Computed values

cubic Nb2Ru6B (Fm-3m)
functional: r²SCAN
bulk modulus: 290 GPa